Within r²SCAN molecular dynamics, the recoil ejection of H from the surface of H/Si(100)-(2×1) (1 H per dimer atom) + HF (3.4 nm⁻²) (PKA: H with 1 H–Si bond to the surface, depth from topmost atom: 1.92 Å, E_PKA = 3.707 eV, direction: outward normal, cell: 1.18 nm², temperature: 0 K, one trajectory) is found to have an atomic-sphere-projected spin magnetic moment of the hydrogen at 2.14 fs into the trajectory of 0.00 Bohr magnetons, an atomic-sphere-projected spin magnetic moment of the hydrogen at 4.95 fs into the trajectory of 0.00 Bohr magnetons, an atomic-sphere-projected spin magnetic moment of the hydrogen at 9.2 fs into the trajectory of 0.32 Bohr magnetons, an atomic-sphere-projected spin magnetic moment of the hydrogen at 15.29 fs into the trajectory of 0.36 Bohr magnetons and an atomic-sphere-projected spin magnetic moment of the hydrogen at 23.26 fs into the trajectory of 0.38 Bohr magnetons.